Calculated properties

TiN(111), with a full layer of O in the places of the next N, and H on one O in three, carrying the product of Mo(CO)6 → Mo(CO)5* + CO, reaction Mo(CO)5* + H2 → MoH(CO)5* + H* (with that H on an atom that held the fragment), 0.93 nm² cell, gas at 10 Pa; transition-state theory on rev-vdW-DF2//r2SCAN+rVV10 (remark: not checked against measurements; other bonds change too; the precursor's own reaction is doubtful; the product can fall back, so it assumes a further step that takes 1 s; the saddle may be that of another motion; with estimated vibrations); log10 of the net rate per site in s⁻¹, ignoring competing reactions (150 °C) -14.0; log10 of the net rate per site in s⁻¹, ignoring competing reactions (250 °C) -12.9; log10 of the net rate per site in s⁻¹, ignoring competing reactions (350 °C) -12.1; log10 of the net rate per site in s⁻¹, ignoring competing reactions (450 °C) -11.6
the gas-phase dissociative ionization e⁻ + Si(OH)2(OMe) → Si(OH)2⁺ + OCH3 + 2 e⁻; B2GP-PLYP-D3(BJ)//ωB97X-D3(BJ) (remark: not checked against measurements); thermochemical threshold energy at 0 K 11.88 eV